Formula  Space group  Case  Method  K0 [GPa]
LiMg2AlSe4  I-4  -  r²SCAN  46
rhombohedral ordered Zr0.25Ti0.75S2  R-3m  -  r2SCAN+D3(BJ)  40
orthorhombic VMo3S8  Pmm2  -  rVV10  57
CrRu2Ni9  P4/mmm  -  GGA-PBEsol  244
Co7Ni2  P-31m  -  r²SCAN  218
rhombohedral Ni3Nb  R-3m  -  SevenNet-l3i5 (machine-learned potential)  211
HfZr3Zn2Al6  R3m  -  PET-OMat-S (machine-learned potential)  113
orthorhombic PdCoRuV  Pmmm  -  HSE  270
monoclinic BiLa4SbSe2  P2/m  -  r²SCAN  61
tetragonal ordered CdS0.25Se0.5Te0.25  P-4m2  -  MACE-MPA-0+D3(BJ) (machine-learned potential)  46
tetragonal GaSnMo6  P4/mmm  -  GGA-PBEsol  233
tetragonal ordered Ta0.4Nb0.6  I4/mmm  lattice parameters set to Ta2Mo3 values  HSE  267
trigonal ordered Al0.5Ga0.5Sb0.75As0.25  P3m1  -  PET-OMat-S (machine-learned potential)  49
Ti2Cu2GeSiSb2  P-4m2  -  r²SCAN  107
monoclinic Y2CBrCl  Cm  atomic ordering with Cm symmetry  PET-OMAD-S+D3(BJ) (machine-learned potential)  47
tetragonal PtCoCa2N  P4/mmm  -  HSEsol  101